Computed values

## Cu4PtCo3 in P2/m, neutral copper antisite on the platinum site (CuPt), simulation box of 32 atoms
DFT (r2SCAN) results
density of electronic states g(E) within roughly 0.4 eV on either side of the Fermi level: 0.630 states/eV per atom
spin polarization ratio near the Fermi energy: -55.78 %
cell spin magnetic moment: 23.28 μ_B
maximum atom-resolved spin moment: 2.011 μ_B

## Ni5Mn, (10-10) thin film, ~7 Å slab cut parallel to the {11-20} planes of the hexagonal parent structure
DFT (PBEsol) results
density of electronic states g(E) within roughly 0.2 eV on either side of the Fermi level: 1.583 states/eV per atom
spin polarization ratio near the Fermi energy: -54.27 %
maximum atom-resolved spin moment: 3.078 μ_B

## NbVO4 in Cmm2, (100) face, 9.9 Å thick film
DFT (PBEsol) results
magnetization M: 0.21 μB/atom

## TaTiSi2, (11-20) film, about 7 Å thick ({110} on the underlying cubic axes)
r²SCAN+rVV10 results
calculated energy band gap: 0.00 eV

## IrLa2Ca, (11-20) thin film, thickness ≈ 8 Å, indices referred to the ordered cell, Ba substituted for the outermost Ca
HISS results
density of electronic states g(E) within roughly 0.2 eV on either side of the Fermi level: 1.006 states/eV per atom

## Cu2ThP2 in P-3m1, (11-20) face, 5.9 Å thick film
hybrid DFT (HSE06) results
surface energy per unit area: 1.18 J m⁻²

## Ca2MgRuO6 in C2/m, neutral Mg-on-Ru antisite, 40-atom cell, from the pure elements
DFT (PBEsol) results
defect formation energy: 1.22 eV

## Y2C3N6 in R-3c, substitutional titanium on the yttrium site (TiY), 1 out of 8
hybrid DFT (HSE06) results
calculated energy gap between occupied and unoccupied states: 2.603 eV
cell spin magnetic moment: 1 μ_B
maximum atom-resolved spin moment: 0.874 μ_B